Relaxed structures from a DFT study of interstitial O near the interface of SiO2 on 4H-SiC(11-20)

They can include metastable forms and reference structures, such as a clean host or a free molecule. Learned potentials proposed many of the starting structures, and made any amorphous part.

A periodic cell (C80H4O58Si106), relaxed in r2SCAN:
248
Lattice="10.6618 0 0 0 10.0772 0 0.455 0.5969 26.1351" pbc="T T T"
Si 6.107 7.734 0.165
C 6.293 9.608 0.442
C 8.093 2.104 0.517
Si 2.785 0.153 0.621
C 2.825 2.074 0.585
C 4.453 7.081 0.604
Si 8.063 0.174 0.692
Si 4.563 5.196 0.721
Si 1.016 2.625 0.765
Si 6.336 2.775 0.776
C 0.904 4.524 0.767
C 6.345 4.667 0.843
Si 9.879 5.363 0.78
C 10.06 7.221 0.811
C 1.075 9.505 0.767
Si 1.161 7.66 0.925
O 7.335 7.307 1.103
Si 5.423 0.163 2.113
Si 9.03 2.695 2.137
Si 0.117 0.156 2.232
Si 3.699 2.666 2.184
C 3.679 4.551 2.238
Si 3.725 7.717 2.243
C 3.662 9.615 2.192
C 8.992 9.636 2.228
C 0.128 2.032 2.262
C 5.466 2.048 2.254
C 9.049 4.57 2.273
Si 1.902 5.152 2.286
Si 7.283 5.149 2.385
C 2 7.023 2.386
Si 9.152 7.755 2.359
C 7.455 7.006 2.498
C 2.802 2.049 3.742
C 8.136 2.066 3.727
C 6.343 9.613 3.696
Si 2.801 0.159 3.752
Si 8.122 0.177 3.76
Si 6.349 2.649 3.8
Si 1.02 2.662 3.797
C 1.032 4.541 3.825
Si 4.584 5.184 3.785
Si 9.934 5.189 3.819
C 4.619 7.087 3.771
Si 6.375 7.737 3.817
C 1.03 9.595 3.774
C 6.344 4.522 3.852
C 10.007 7.09 3.866
Si 1.087 7.705 3.863
Si 0.135 0.152 5.317
Si 5.461 0.151 5.281
C 0.133 2.043 5.33
C 5.464 2.034 5.33
Si 3.69 2.668 5.299
Si 9.021 2.675 5.297
C 3.698 4.558 5.325
C 9.026 4.563 5.34
Si 1.927 5.186 5.349
C 7.267 7.086 5.339
Si 3.718 7.708 5.322
Si 9.046 7.714 5.346
C 3.69 9.596 5.295
C 9.014 9.605 5.305
Si 7.247 5.185 5.355
C 1.958 7.081 5.378
Si 8.131 0.157 6.847
C 2.799 2.047 6.84
C 8.131 2.051 6.844
C 6.356 9.599 6.831
Si 2.802 10.23 6.843
Si 1.022 2.671 6.87
Si 6.353 2.668 6.866
C 1.03 4.56 6.88
C 6.361 4.557 6.885
Si 4.588 5.19 6.864
Si 9.918 5.194 6.874
C 4.603 7.085 6.854
C 9.926 7.09 6.882
Si 1.042 7.712 6.887
Si 6.374 7.711 6.866
C 1.024 9.601 6.859
C 5.463 2.048 8.404
C 10.793 2.052 8.414
Si 3.685 2.671 8.383
Si 9.017 2.676 8.393
C 3.696 4.561 8.399
C 9.027 4.564 8.404
Si 1.922 5.193 8.415
Si 7.252 5.194 8.412
C 1.929 7.089 8.416
C 7.26 7.089 8.401
Si 3.704 7.711 8.387
Si 9.033 7.716 8.408
C 3.689 9.599 8.383
C 9.018 9.605 8.39
Si 5.465 10.232 8.382
Si 10.795 10.236 8.4
C 2.791 2.046 9.913
C 8.123 2.054 9.933
Si 6.347 2.675 9.949
C 6.364 4.564 9.949
Si 4.589 5.192 9.937
Si 9.921 5.197 9.936
C 4.597 7.086 9.913
C 9.929 7.093 9.94
Si 1.038 7.718 9.947
Si 6.371 7.716 9.929
C 1.016 9.61 9.942
C 6.349 9.606 9.925
Si 2.795 10.231 9.925
Si 8.126 10.236 9.928
Si 1.017 2.678 9.96
C 1.034 4.565 9.955
Si 3.67 2.67 11.445
Si 3.708 7.703 11.442
C 5.446 2.057 11.492
C 10.775 2.071 11.523
Si 9.005 2.682 11.472
C 3.699 4.553 11.471
C 9.037 4.57 11.468
Si 1.932 5.2 11.491
Si 7.26 5.198 11.479
C 1.933 7.095 11.475
C 7.283 7.095 11.457
Si 9.054 7.726 11.475
C 3.68 9.593 11.465
C 9.009 9.613 11.465
Si 5.445 10.242 11.464
Si 10.785 10.249 11.486
C 2.735 2.027 12.925
C 4.651 7.029 12.914
C 8.084 2.041 13.002
Si 6.331 2.681 13.049
C 6.38 4.564 13.034
Si 4.598 5.152 13.014
Si 9.951 5.224 12.984
C 9.956 7.107 13.018
Si 1.075 7.736 13.026
Si 6.386 7.732 12.966
C 0.999 9.613 13.023
C 6.306 9.623 12.998
Si 2.766 10.225 13
Si 8.085 10.221 12.998
Si 1.018 2.718 13.077
C 1.081 4.615 13.063
Si 3.565 2.588 14.45
Si 8.97 2.727 14.45
Si 3.859 7.674 14.413
C 9.036 4.607 14.491
Si 7.285 5.296 14.513
C 2.076 7.2 14.546
C 7.263 7.156 14.514
Si 9.022 7.697 14.542
C 3.721 9.516 14.491
C 8.987 9.553 14.48
Si 10.696 10.214 14.525
C 5.354 2.035 14.576
C 10.714 2.032 14.603
C 3.723 4.492 14.594
Si 1.991 5.32 14.613
Si 5.448 10.218 14.589
H 8.495 9.931 15.384
H 2.864 2.079 15.644
O 0.96 5.046 15.842
O 4.761 7.26 15.75
O 3.059 9.474 15.818
O 6.2 9.467 15.845
O 5.466 2.691 15.89
O 6.431 5.004 15.876
Si 10.015 5.309 15.93
O 9.703 6.919 15.868
O 0.56 9.465 15.878
O 8.43 2.339 15.966
O 0.318 2.421 16.017
Si 4.981 4.283 15.993
Si 6.298 7.82 15.982
Si 1.782 8.404 15.97
Si 9.655 2.802 16.954
O 9.589 4.422 17.232
O 4.316 4.621 17.411
O 6.955 7.501 17.433
O 1.646 7.603 17.355
O 9.613 2.064 18.355
Si 1.721 7.823 18.949
Si 7.163 8.149 18.917
Si 4.525 4.3 18.972
O 8.61 8.891 19.006
O 5.854 9.088 19.13
O 3.3 8.069 19.206
O 3.94 2.851 19.295
O 6.102 4.326 19.302
O 0.632 8.966 19.339
O 3.71 10.465 19.612
O 1.382 6.507 19.838
Si 4.404 9.054 19.841
Si 9.267 2.135 19.928
O 3.742 5.366 19.872
Si 9.846 9.246 20.018
O 7.164 7.095 20.129
Si 3.266 1.763 20.248
O 7.714 2.457 20.192
O 1.67 1.986 20.262
O 9.665 0.694 20.49
Si 6.829 3.73 20.623
O 10.136 3.246 20.714
Si 2.455 5.723 20.776
Si 0.954 3.003 21.297
O 7.716 4.881 21.302
O 1.743 4.41 21.37
O 9.804 8.456 21.418
O 4.592 8.67 21.4
Si 7.176 6.372 21.573
O 5.697 3.371 21.7
O 3.691 1.795 21.807
O 3.014 6.62 22.005
O 5.671 6.404 22.185
Si 4.398 7.386 22.366
Si 4.992 2.265 22.622
O 8.178 7.003 22.658
O 6.011 1.043 22.811
O 0.949 2.349 22.787
Si 9.02 8.364 22.821
O 8.003 9.587 23.127
Si 7.253 0.771 23.808
O 8.228 2.071 23.836
O 4.319 7.919 23.884
O 4.558 2.871 24.043
O 10.116 8.249 24.013
O 10.083 3.895 24.14
Si 0.867 3.171 24.173
O 2.258 4.017 24.331
O 7.582 4.549 24.448
Si 8.675 3.334 24.751
O 7.061 7.344 25.031
Si 3.662 3.65 25.124
O 6.45 0.693 25.251
Si 3.832 8.337 25.346
Si 7.676 5.851 25.448
O 4.339 5.08 25.531
Si 10.285 8.953 25.454
O 3.835 9.977 25.47
O 9.107 10.066 25.523
O 0.777 2.441 25.622
O 0.93 9.957 25.56
O 9.284 5.832 25.68
O 2.364 7.727 25.681
H 5.991 2.987 25.755
H 1.895 5.512 26.035

A periodic cell (C80H4O58Si106), relaxed in r2SCAN:
248
Lattice="10.6618 0 0 0 10.0772 0 0.455 0.5969 26.1351" pbc="T T T"
Si 6.405 7.545 0.422
C 8.129 2.048 0.492
Si 2.847 0.13 0.624
C 2.859 2.049 0.581
C 6.445 9.466 0.554
Si 8.146 0.142 0.678
Si 6.342 2.644 0.725
C 0.966 4.486 0.748
C 6.346 4.501 0.739
Si 4.6 5.145 0.701
Si 9.954 5.307 0.722
C 4.615 7.033 0.662
C 10.189 7.165 0.66
C 1.129 9.482 0.736
Si 1.054 2.592 0.756
Si 1.266 7.635 0.852
C 7.531 6.926 1.782
Si 9.049 2.675 2.107
Si 9.185 7.716 2.112
Si 0.14 0.134 2.208
Si 5.471 0.117 2.171
C 0.144 2.013 2.246
C 5.481 2.016 2.245
Si 3.721 2.652 2.183
C 3.705 4.542 2.235
C 9.075 4.55 2.218
Si 7.298 5.119 2.199
C 3.697 9.593 2.208
C 9.014 9.603 2.217
Si 1.927 5.142 2.272
Si 3.765 7.694 2.26
C 2.019 7.012 2.367
O 6.738 7.822 2.543
C 2.804 2.054 3.74
C 8.142 2.076 3.703
Si 2.807 0.159 3.757
Si 8.11 0.176 3.764
Si 1.019 2.665 3.783
Si 6.357 2.685 3.767
C 1.022 4.549 3.804
C 6.366 4.607 3.767
Si 4.578 5.211 3.787
Si 9.912 5.189 3.772
C 9.909 7.094 3.75
Si 1.04 7.705 3.81
C 1.031 9.594 3.762
C 4.534 7.107 3.865
C 6.291 9.74 3.855
Si 6.187 7.891 4.045
Si 0.127 0.166 5.306
C 0.125 2.06 5.32
C 5.447 2.131 5.337
Si 3.668 2.708 5.302
Si 9.011 2.695 5.279
C 3.677 4.589 5.321
C 9.01 4.589 5.312
Si 1.899 5.206 5.336
Si 7.233 5.226 5.317
C 7.233 7.125 5.35
Si 9.013 7.741 5.294
C 3.663 9.634 5.329
C 9.007 9.626 5.302
Si 5.42 0.26 5.358
C 1.875 7.101 5.367
Si 3.631 7.739 5.363
Si 8.114 0.186 6.847
C 2.78 2.078 6.845
C 8.115 2.082 6.833
Si 2.771 0.185 6.86
Si 1.003 2.695 6.865
Si 6.34 2.722 6.868
C 1.008 4.583 6.871
C 6.347 4.606 6.864
Si 4.564 5.222 6.863
Si 9.894 5.219 6.854
C 4.561 7.118 6.872
C 9.883 7.115 6.851
Si 0.993 7.737 6.882
Si 6.337 7.752 6.896
C 0.998 9.625 6.863
C 6.33 9.644 6.867
C 5.446 2.086 8.406
C 10.773 2.079 8.411
Si 3.666 2.702 8.387
Si 8.999 2.704 8.387
C 3.675 4.59 8.399
C 9.007 4.593 8.392
Si 1.898 5.219 8.409
Si 7.233 5.228 8.403
C 1.896 7.116 8.41
C 7.233 7.122 8.411
Si 3.672 7.742 8.402
Si 9.006 7.744 8.394
C 3.666 9.631 8.398
C 8.996 9.633 8.39
Si 5.444 10.268 8.407
Si 10.772 10.262 8.402
C 2.773 2.074 9.917
C 8.105 2.081 9.931
C 6.346 4.593 9.942
Si 4.568 5.219 9.938
Si 9.901 5.223 9.928
C 4.572 7.113 9.921
C 9.904 7.119 9.928
Si 1.013 7.744 9.945
Si 6.347 7.746 9.94
C 0.995 9.636 9.945
C 6.329 9.634 9.943
Si 2.773 10.258 9.936
Si 8.107 10.262 9.931
Si 0.998 2.703 9.959
Si 6.33 2.705 9.951
C 1.014 4.59 9.951
Si 3.653 2.695 11.45
Si 3.687 7.728 11.449
C 5.43 2.083 11.496
C 10.758 2.095 11.522
Si 8.988 2.706 11.472
C 3.681 4.577 11.474
C 9.019 4.594 11.464
Si 1.914 5.224 11.489
Si 7.242 5.223 11.476
C 1.912 7.118 11.473
C 7.264 7.119 11.46
Si 9.034 7.75 11.471
C 3.661 9.618 11.475
C 8.991 9.637 11.468
Si 5.426 10.268 11.477
Si 10.766 10.272 11.49
C 2.721 2.049 12.93
C 4.634 7.05 12.918
C 8.07 2.062 13.006
C 6.364 4.585 13.032
Si 4.582 5.173 13.019
Si 9.935 5.245 12.982
C 9.938 7.128 13.016
Si 1.058 7.757 13.026
Si 6.369 7.754 12.97
C 0.983 9.633 13.027
C 6.29 9.645 13.008
Si 2.749 10.247 13.009
Si 8.069 10.242 13.004
Si 1.003 2.738 13.075
Si 6.317 2.703 13.053
C 1.066 4.635 13.062
Si 3.844 7.694 14.417
Si 3.552 2.607 14.456
Si 8.96 2.744 14.455
C 9.022 4.625 14.492
Si 7.272 5.314 14.511
C 2.061 7.219 14.544
C 7.248 7.174 14.513
Si 9.007 7.716 14.543
C 3.706 9.536 14.499
C 8.974 9.572 14.485
Si 10.684 10.228 14.533
C 10.705 2.049 14.599
C 5.342 2.053 14.581
C 3.709 4.511 14.604
Si 1.977 5.339 14.613
Si 5.434 10.236 14.6
H 8.481 9.947 15.39
H 2.855 2.093 15.649
O 0.946 5.067 15.841
O 4.747 7.275 15.752
O 3.045 9.488 15.826
O 5.455 2.708 15.895
O 6.419 5.021 15.874
Si 10 5.326 15.931
O 9.688 6.937 15.867
O 0.546 9.471 15.885
O 6.185 9.48 15.855
O 0.324 2.447 16.005
O 8.434 2.352 15.977
Si 4.971 4.299 16.003
Si 6.285 7.832 15.984
Si 1.771 8.412 15.976
Si 9.668 2.817 16.955
O 9.584 4.436 17.235
O 4.335 4.624 17.439
O 6.951 7.495 17.427
O 1.671 7.587 17.351
O 9.676 2.065 18.348
Si 1.78 7.779 18.949
Si 7.201 8.133 18.909
Si 4.563 4.247 18.986
O 8.654 8.869 18.953
O 5.9 9.078 19.149
O 3.371 7.994 19.187
O 4.038 2.763 19.258
O 6.136 4.288 19.326
O 0.692 8.925 19.335
O 3.691 10.39 19.621
Si 4.442 9.005 19.844
Si 9.325 2.095 19.921
O 3.763 5.261 19.929
O 1.443 6.476 19.859
Si 9.889 9.201 19.977
O 7.231 7.075 20.121
Si 3.317 1.721 20.231
O 1.733 2.011 20.232
O 7.767 2.403 20.163
O 9.728 0.647 20.461
Si 6.886 3.668 20.623
O 10.175 3.194 20.739
Si 2.493 5.687 20.823
Si 1.002 2.972 21.307
O 7.777 4.832 21.273
O 1.74 4.402 21.432
O 9.799 8.377 21.35
O 4.637 8.623 21.4
Si 7.236 6.32 21.551
O 5.809 3.26 21.736
O 3.747 1.759 21.786
O 3.078 6.588 22.041
O 5.727 6.344 22.154
Si 4.476 7.348 22.38
Si 5.036 2.188 22.643
O 8.226 6.927 22.668
O 1.03 2.263 22.774
Si 9.06 8.3 22.776
O 5.974 0.917 22.913
O 8.03 9.502 23.089
Si 7.252 0.616 23.856
O 8.194 1.941 23.872
O 4.495 7.89 23.898
O 10.211 8.245 23.918
O 4.574 2.844 24.033
O 10.094 3.757 24.069
Si 0.901 3.089 24.156
O 2.269 3.969 24.323
O 7.627 4.449 24.37
Si 8.696 3.224 24.719
Si 3.677 3.62 25.112
O 7.294 7.286 25.169
O 6.528 10.45 25.312
Si 7.743 5.715 25.399
Si 4.045 8.322 25.374
Si 10.398 8.934 25.36
O 4.338 5.057 25.514
O 1.041 9.934 25.494
O 3.943 9.96 25.499
O 9.207 10.024 25.512
O 0.802 2.401 25.624
O 9.351 5.679 25.649
H 6.029 2.747 25.72
O 2.566 7.704 25.677
H 1.968 5.475 26.024

A periodic cell (C80H4O58Si106), relaxed in r2SCAN:
248
Lattice="10.6618 0 0 0 10.0772 0 0.455 0.5969 26.1351" pbc="T T T"
C 8.105 2.088 0.536
C 4.575 7.133 0.538
Si 2.836 0.171 0.629
C 2.846 2.088 0.589
Si 8.054 0.194 0.7
Si 4.599 5.22 0.665
C 10.129 7.223 0.699
Si 6.315 2.646 0.782
Si 1.043 2.657 0.77
C 0.936 4.544 0.777
C 6.326 4.529 0.793
Si 9.913 5.352 0.774
C 1.108 9.535 0.756
Si 1.216 7.685 0.874
C 6.417 9.536 0.869
O 7.684 7.525 1.623
Si 9.024 2.709 2.133
Si 0.17 0.223 2.232
Si 3.716 2.678 2.192
C 3.701 4.579 2.219
Si 3.773 7.728 2.211
Si 9.257 7.915 2.156
C 3.682 9.618 2.22
C 9.07 9.732 2.231
Si 5.468 0.111 2.26
C 5.466 2.012 2.308
C 0.145 2.09 2.269
C 9.003 4.612 2.259
Si 7.166 5.041 2.347
Si 1.922 5.176 2.281
C 2.018 7.047 2.357
C 7.06 6.84 2.562
C 8.133 2.077 3.737
C 9.893 7.136 3.75
Si 2.81 0.171 3.768
Si 8.141 0.185 3.782
C 2.8 2.071 3.752
Si 6.336 2.634 3.837
Si 1.019 2.699 3.807
C 1.01 4.582 3.817
Si 4.56 5.186 3.797
Si 9.89 5.219 3.791
C 4.562 7.091 3.811
Si 1.054 7.731 3.817
C 1.038 9.622 3.781
C 6.363 9.6 3.835
C 6.309 4.497 3.884
Si 6.299 7.735 3.965
Si 0.137 0.171 5.327
C 0.129 2.064 5.338
Si 3.678 2.679 5.318
Si 9.015 2.691 5.303
C 3.67 4.57 5.336
C 9.014 4.585 5.335
Si 3.663 7.725 5.339
Si 9.014 7.736 5.329
C 3.68 9.61 5.326
C 9.018 9.622 5.325
Si 5.457 0.156 5.363
C 5.449 2.035 5.369
Si 1.897 5.205 5.351
Si 7.23 5.185 5.371
C 1.893 7.1 5.363
C 7.247 7.081 5.416
Si 2.791 0.168 6.866
Si 8.125 0.17 6.869
C 2.786 2.061 6.859
C 8.123 2.067 6.855
Si 1.01 2.687 6.883
Si 6.341 2.679 6.892
C 1.012 4.575 6.887
C 6.342 4.566 6.901
Si 4.567 5.201 6.875
Si 9.901 5.21 6.875
C 4.57 7.098 6.867
C 9.903 7.106 6.866
Si 1.013 7.731 6.889
Si 6.348 7.722 6.92
C 1.014 9.618 6.874
C 6.349 9.608 6.896
C 5.451 2.061 8.43
C 10.782 2.067 8.427
Si 3.673 2.684 8.402
Si 9.007 2.69 8.405
C 3.68 4.573 8.412
C 9.014 4.579 8.409
Si 1.906 5.207 8.422
Si 7.237 5.204 8.428
C 1.908 7.104 8.416
C 7.244 7.097 8.434
Si 3.683 7.724 8.402
Si 9.016 7.729 8.41
C 3.677 9.613 8.406
C 9.009 9.617 8.407
Si 5.454 10.245 8.424
Si 10.785 10.25 8.415
C 2.78 2.059 9.93
C 8.113 2.067 9.946
Si 4.577 5.204 9.949
Si 9.91 5.21 9.942
C 4.584 7.098 9.924
C 9.917 7.105 9.94
Si 2.784 10.244 9.944
Si 8.117 10.248 9.946
Si 1.007 2.691 9.974
Si 6.337 2.687 9.969
C 1.022 4.578 9.963
C 6.352 4.574 9.964
Si 1.025 7.731 9.951
Si 6.359 7.728 9.956
C 1.006 9.623 9.956
C 6.341 9.617 9.958
C 5.437 2.069 11.511
C 10.767 2.083 11.537
Si 3.661 2.682 11.462
Si 8.997 2.694 11.484
C 3.69 4.564 11.483
C 9.029 4.582 11.476
Si 1.924 5.212 11.498
Si 7.252 5.209 11.491
C 1.923 7.106 11.476
C 7.277 7.105 11.473
Si 3.697 7.715 11.451
Si 9.046 7.738 11.482
C 3.672 9.606 11.48
C 9.002 9.624 11.48
Si 5.437 10.255 11.489
Si 10.776 10.261 11.501
C 2.728 2.039 12.942
C 4.649 7.039 12.918
C 8.078 2.052 13.014
C 6.374 4.574 13.043
Si 4.594 5.163 13.025
Si 9.947 5.236 12.99
C 9.95 7.119 13.023
Si 1.068 7.748 13.026
Si 6.381 7.744 12.979
C 0.993 9.625 13.036
C 6.302 9.634 13.017
Si 2.759 10.237 13.012
Si 8.08 10.232 13.014
Si 1.011 2.729 13.092
Si 6.325 2.693 13.065
C 1.076 4.625 13.07
Si 3.856 7.685 14.412
Si 3.561 2.6 14.466
Si 8.966 2.739 14.461
C 9.035 4.618 14.496
Si 7.286 5.307 14.516
C 2.074 7.209 14.533
C 7.26 7.167 14.521
C 3.72 9.527 14.495
C 8.983 9.564 14.495
Si 10.693 10.22 14.545
C 5.349 2.046 14.592
C 10.709 2.039 14.621
C 3.72 4.505 14.607
Si 1.988 5.331 14.618
Si 9.018 7.709 14.55
Si 5.444 10.229 14.605
H 8.489 9.938 15.4
H 2.859 2.093 15.661
O 4.755 7.267 15.75
O 0.957 5.055 15.844
O 3.053 9.486 15.817
O 5.46 2.703 15.904
O 6.438 5.013 15.879
Si 10.012 5.32 15.935
O 9.702 6.931 15.873
O 0.556 9.454 15.893
O 6.192 9.474 15.86
O 0.306 2.433 16.036
O 8.418 2.357 15.975
Si 4.986 4.299 16.002
Si 6.29 7.826 15.987
Si 1.787 8.401 15.958
Si 9.64 2.82 16.968
O 9.583 4.441 17.239
O 1.718 7.546 17.31
O 4.361 4.649 17.434
O 6.944 7.498 17.436
O 9.581 2.086 18.367
Si 1.824 7.779 18.898
Si 7.199 8.165 18.903
O 8.679 8.847 18.938
Si 4.595 4.239 18.97
O 3.414 8.002 19.143
O 5.916 9.145 19.128
O 4.081 2.739 19.185
O 0.742 8.948 19.233
O 6.168 4.298 19.325
O 3.659 10.394 19.659
O 1.462 6.476 19.793
Si 4.457 9.03 19.824
O 3.761 5.214 19.923
Si 9.951 9.184 19.916
Si 9.297 2.082 19.953
O 7.174 7.124 20.127
Si 3.309 1.762 20.188
O 1.726 2.061 20.178
O 7.756 2.422 20.284
O 9.76 0.623 20.417
Si 6.9 3.738 20.662
O 10.16 3.174 20.765
Si 2.478 5.676 20.777
Si 1.001 2.977 21.3
O 7.79 4.92 21.294
O 9.97 8.3 21.266
O 1.697 4.427 21.418
O 4.651 8.624 21.373
Si 7.218 6.402 21.572
O 3.705 1.912 21.742
O 5.778 3.427 21.767
O 3.053 6.594 21.977
O 5.72 6.383 22.201
Si 4.433 7.356 22.349
O 5.961 0.993 22.642
Si 5.013 2.285 22.592
O 8.189 7.102 22.65
Si 9.159 8.392 22.654
O 8.294 9.758 22.675
O 1.052 2.266 22.768
Si 7.192 10.558 23.548
O 4.305 7.887 23.855
O 10.196 8.339 23.906
O 4.559 2.825 24.041
O 9.976 3.583 24.023
O 7.892 1.857 24.092
Si 0.851 3.071 24.16
O 2.225 3.972 24.331
O 7.596 4.476 24.443
O 6.496 9.472 24.516
Si 8.58 3.171 24.763
Si 3.657 3.641 25.104
O 7.413 7.312 25.327
Si 3.896 8.369 25.317
Si 10.33 8.986 25.377
O 4.33 5.078 25.5
Si 7.775 5.736 25.493
O 0.951 10.015 25.544
O 3.883 10.015 25.462
O 2.427 7.762 25.648
O 9.084 9.999 25.558
O 0.768 2.458 25.662
O 9.396 5.644 25.654
H 6 2.744 25.775
Si 6.584 8.654 25.939
H 1.908 5.543 26.037

A periodic cell (C80H4O58Si106, charge +2), relaxed in r2SCAN:
248
Lattice="10.6618 0 0 0 10.0772 0 0.455 0.5969 26.1351" pbc="T T T"
C 4.485 7.138 0.507
Si 2.729 0.186 0.592
C 8.039 2.042 0.575
C 2.795 2.096 0.569
Si 4.563 5.239 0.648
Si 6.297 2.764 0.743
Si 1.003 2.642 0.757
C 0.938 4.54 0.77
C 6.348 4.645 0.797
Si 9.923 5.317 0.757
C 9.987 7.193 0.771
C 1.013 9.521 0.761
Si 8.03 0.157 0.857
Si 1.118 7.683 0.886
C 6.489 9.197 1.427
Si 9.039 2.686 2.141
Si 5.3 0.392 2.232
C 5.404 2.2 2.236
Si 3.636 2.741 2.156
C 3.67 4.609 2.191
Si 3.737 7.748 2.169
C 3.629 9.668 2.179
Si 0.146 0.168 2.268
C 0.127 2.043 2.268
C 9.069 4.559 2.251
Si 7.312 5.053 2.291
Si 1.903 5.197 2.273
C 1.991 7.071 2.343
Si 9.153 7.731 2.307
C 9.032 9.624 2.32
O 7.548 6.751 2.456
C 6.502 8.884 2.842
C 2.798 2.088 3.737
C 8.156 2.142 3.742
C 4.617 7.058 3.709
Si 6.433 7.331 3.729
C 6.309 9.972 3.731
Si 2.791 0.196 3.765
Si 8.214 0.293 3.829
Si 1.017 2.689 3.807
Si 6.344 2.692 3.806
C 1.037 4.572 3.812
C 6.364 4.596 3.813
Si 4.548 5.168 3.758
Si 9.938 5.188 3.819
C 9.962 7.096 3.819
Si 1.083 7.731 3.84
C 1.038 9.616 3.798
Si 0.152 0.18 5.346
C 0.141 2.069 5.338
C 5.469 2.087 5.341
Si 3.686 2.696 5.311
Si 9.041 2.713 5.337
C 3.702 4.579 5.312
C 9.043 4.589 5.343
Si 1.929 5.209 5.35
C 1.96 7.106 5.346
C 7.283 7.095 5.318
Si 3.735 7.73 5.306
Si 9.056 7.739 5.346
C 3.71 9.62 5.283
C 9.015 9.632 5.334
Si 5.466 0.199 5.378
Si 7.273 5.182 5.38
C 2.81 2.068 6.841
C 4.608 7.108 6.832
Si 2.814 0.175 6.86
Si 8.142 0.186 6.892
C 8.139 2.078 6.855
Si 1.034 2.696 6.889
Si 6.363 2.7 6.892
C 1.043 4.585 6.876
C 6.37 4.584 6.882
Si 4.594 5.212 6.866
Si 9.936 5.222 6.89
C 9.937 7.118 6.865
Si 1.057 7.736 6.887
Si 6.371 7.739 6.868
C 1.038 9.623 6.866
C 6.37 9.623 6.866
C 5.475 2.071 8.411
C 10.806 2.075 8.419
Si 3.697 2.693 8.399
Si 9.032 2.701 8.417
C 3.709 4.583 8.393
C 9.041 4.589 8.403
Si 1.935 5.215 8.425
Si 7.267 5.22 8.425
C 1.94 7.111 8.405
C 7.271 7.114 8.383
Si 3.713 7.733 8.391
Si 9.046 7.741 8.416
C 3.702 9.62 8.386
C 9.034 9.628 8.404
Si 0.148 10.26 8.423
Si 5.475 10.255 8.421
C 2.805 2.067 9.916
C 8.137 2.075 9.941
C 6.378 4.585 9.947
Si 4.603 5.212 9.945
Si 9.937 5.219 9.949
C 4.611 7.106 9.903
C 9.942 7.113 9.934
Si 6.384 7.737 9.937
C 1.032 9.63 9.948
C 6.365 9.626 9.94
Si 2.808 10.252 9.942
Si 1.032 2.699 9.978
Si 6.362 2.697 9.968
C 1.048 4.586 9.953
Si 1.051 7.739 9.953
Si 8.141 10.258 9.953
Si 3.722 7.722 11.446
C 5.462 2.075 11.499
C 10.792 2.089 11.53
Si 3.686 2.689 11.459
Si 9.022 2.701 11.489
C 3.714 4.571 11.47
C 9.053 4.588 11.47
Si 1.948 5.218 11.499
Si 7.276 5.216 11.488
C 1.948 7.112 11.468
C 7.299 7.113 11.452
Si 9.069 7.745 11.485
C 3.696 9.611 11.468
C 9.026 9.63 11.475
Si 5.459 10.261 11.486
Si 10.8 10.268 11.503
C 2.753 2.043 12.931
C 4.669 7.044 12.906
C 8.103 2.056 13.01
C 6.397 4.579 13.033
Si 4.616 5.168 13.022
Si 9.969 5.24 12.995
C 9.971 7.123 13.019
Si 6.402 7.748 12.973
Si 1.089 7.752 13.028
C 1.015 9.629 13.029
C 6.323 9.639 13.009
Si 2.782 10.242 13.012
Si 8.101 10.237 13.016
Si 1.036 2.734 13.093
Si 6.35 2.697 13.065
C 1.099 4.63 13.063
Si 3.873 7.686 14.409
Si 3.585 2.602 14.463
Si 8.989 2.741 14.464
C 9.055 4.619 14.496
Si 7.307 5.308 14.516
C 2.092 7.212 14.533
C 7.28 7.167 14.514
C 3.74 9.529 14.496
C 9.004 9.566 14.491
Si 10.713 10.226 14.541
C 5.373 2.047 14.589
C 10.734 2.043 14.617
C 3.741 4.507 14.599
Si 2.009 5.334 14.619
Si 9.038 7.71 14.554
Si 5.466 10.229 14.609
H 8.511 9.942 15.396
H 2.874 2.09 15.649
O 4.771 7.259 15.74
O 0.977 5.053 15.842
O 3.075 9.481 15.818
O 5.474 2.705 15.901
O 6.454 5.012 15.874
Si 10.033 5.316 15.942
O 9.719 6.927 15.872
O 0.576 9.465 15.886
O 6.214 9.464 15.858
O 8.444 2.35 15.974
O 0.334 2.428 16.031
Si 5.002 4.301 16.001
Si 6.305 7.816 15.986
Si 1.8 8.407 15.963
Si 9.669 2.805 16.971
O 9.609 4.426 17.243
O 1.686 7.567 17.322
O 4.362 4.649 17.429
O 6.939 7.465 17.441
O 9.616 2.055 18.366
Si 1.767 7.752 18.916
Si 7.167 8.118 18.916
Si 4.553 4.23 18.966
O 8.637 8.813 18.975
O 5.875 9.085 19.131
O 4.008 2.74 19.179
O 3.353 7.968 19.185
O 0.684 8.9 19.313
O 6.118 4.267 19.353
O 3.647 10.377 19.634
O 1.406 6.43 19.787
Si 4.416 8.998 19.819
Si 9.278 2.051 19.94
O 3.735 5.211 19.931
Si 9.888 9.155 19.967
Si 3.261 1.733 20.165
O 1.673 2.01 20.177
O 7.73 2.382 20.238
O 7.149 7.09 20.163
O 9.698 0.596 20.462
Si 6.867 3.674 20.656
O 10.118 3.146 20.778
Si 2.435 5.65 20.77
Si 0.966 2.948 21.286
O 7.734 4.856 21.324
O 9.845 8.295 21.343
O 1.678 4.387 21.418
O 4.614 8.606 21.378
Si 7.156 6.335 21.585
O 3.652 1.869 21.73
O 5.791 3.299 21.791
O 2.991 6.575 21.986
O 5.655 6.341 22.218
Si 4.376 7.332 22.33
Si 4.941 2.222 22.601
O 8.113 6.992 22.728
Si 9.033 8.319 22.72
O 5.811 0.887 22.809
O 1.02 2.252 22.773
O 8.083 9.622 22.849
Si 7.079 10.547 23.69
O 4.277 7.892 23.849
O 4.491 2.823 24.037
O 9.934 3.581 24.028
O 10.06 8.306 23.991
O 7.848 1.855 24.092
Si 0.815 3.074 24.139
O 2.167 4.004 24.336
O 7.564 4.479 24.479
Si 8.546 3.154 24.746
O 6.432 9.72 24.944
Si 3.603 3.655 25.077
Si 3.795 8.372 25.281
O 7.484 7.399 25.449
Si 10.179 8.959 25.444
O 3.768 10.017 25.441
O 4.326 5.07 25.496
Si 7.794 5.775 25.469
O 0.728 2.457 25.648
O 9.404 5.626 25.636
O 2.32 7.772 25.647
O 0.786 10.005 25.59
H 5.984 2.856 25.736
O 8.916 9.961 25.688
H 1.918 5.517 26.027
Si 6.528 8.592 26.104
